Computed values

Calculations on Y2ScCu (space group P4mm) with HSEsol yield a density of states N(E) averaged over approximately E_F ± 0.2 eV of 0.947 states/eV per atom and a mean Fermi speed of 2.938 10⁵ m/s. With PBEsol, we obtain for Sr2FeCuO6 (space group R-3, no. 148) (lattice fixed to that of Sr2FeAuO6) a density of states N(E) averaged over approximately E_F ± 0.2 eV of 0.618 states/eV per atom, a spin polarisation near the Fermi level of -42.51 % and a largest local magnetic moment (spin contribution) of 2.392 μB. With PBEsol, we obtain for V3Cu (space group Cmmm, no. 65) (under 20 GPa pressure) a density of states N(E) averaged over approximately E_F ± 0.2 eV of 0.806 states/eV per atom and a mean Fermi speed of 3.598 10⁵ m/s. Calculations on Pd3Ga2B (space group Pmm2) with HSE06 yield a density of states N(E) averaged over approximately E_F ± 0.2 eV of 0.270 states/eV per atom. With optB88-vdW, we obtain for BaPd2Zn (space group R-3m, no. 166) a density of states N(E) averaged over approximately E_F ± 0.2 eV of 0.389 states/eV per atom and a mean Fermi speed of 6.154 10⁵ m/s. Calculations on Si5C3Ge2 (space group I-4m2, no. 119) with HISS yield a density of states N(E) averaged over approximately E_F ± 0.2 eV of 0.070 states/eV per atom. With rMS-RPBEl, we obtain for Pb3Be2S5 (space group R-3m, no. 166) a density of states N(E) averaged over approximately E_F ± 0.2 eV of 0.081 states/eV per atom. Calculations on ordered YZnAl2Si0.5Ge0.5 (space group Amm2, no. 38) with PBEsol yield a density of states N(E) averaged over approximately E_F ± 0.2 eV of 0.481 states/eV per atom.